low-density amorphous InGaZnO4 (4.75 g/cm³), Ga atom (bonded to 4 O; 2.45 Å from the defect) at interstitial H (charge +1; as a hydroxyl; nearest metals Ga at 2.4 Å, In at 2.7 Å, Ga at 3.3 Å, Zn at 3.5 Å and Ga at 3.7 Å) / LAK on r²SCAN geometries (remark: such values missed their lab check; a learned potential made the glass) / C_Q(⁷¹Ga): 10.8 MHz